Computed values

Q: What does LDA give for a (112̄0)-oriented surface of rhombohedral Ti₃NbN₄ (#166) (6.0 Å thick film)?
A: The theoretical electronic band gap is 0.00 eV.